DFT results

r2SCAN+rVV10 predicts that I4/mmm NbPd3(101) on P2/c NiWO4(120) has a shortest distance across of 1.88 Å and an interface dipole of -1.52 eV.
r2SCAN+rVV10 predicts that Pd7Se2 (10-1) (P2_1/c) grown on ZrO2 (100) (P4_2/nmc) has a shortest distance across of 2.12 Å and an interface dipole of 1.20 eV.
r2SCAN+rVV10 gives MgAg (111) (Pm-3m) grown on CdS (10-10) (P6_3mc) a shortest distance across of 2.44 Å and an interface dipole of -1.21 eV.
r2SCAN+rVV10 predicts that ScSe (100) (Fm-3m) grown on MgAl2O4 (110) (Fd-3m) has a shortest distance across of 2.02 Å and an interface dipole of -0.40 eV.